Computed values

crystal; space group; theory; ρ_calc [g/cm3]; signed distance to the hull of all other phases (positive above) [meV/atom]; cohesive energy [eV atom⁻¹]
Ba2TaO5; Pnma; r2SCAN; 7.14; 7; 6.33